DFT results

AlVGe₂ [R3m]; LDA (remark: doubtful: it includes the strain energy of another functional's geometry); ΔHf: 0.4 eV/atom
ordered Co₂Sb₀.₇₅As₀.₂₅ [P4mm], ferromagnetically ordered; LDA (remark: doubtful: it includes the strain energy of another functional's geometry); ΔHf: 0.1 eV/atom
Cr₂O₃ [R3̄c], +2.25% uniaxial deformation along [112̄0]; PBEsol; calculated bandgap energy: 1.4 eV; vs measured: unstrained Cr2O3 (R-3c): band gap 3.4 eV
AlNbO₄ [P4̄m2]; LDA; volume per atom: 9 Å^3/atom